formula  symmetry  functional  absorption of a small sphere in water (400 to 700 nm) [μm²/μm³]  absorption of a small sphere in water (700 to 1350 nm) [μm²/μm³]
AgP2Pd5  Immm, #71  r2SCAN  23  5.5